Task: estimate the DFT (PBEsol) result for CaAu2Se2 (P-3m1, trigonal).
Answer: bulk modulus 51 GPa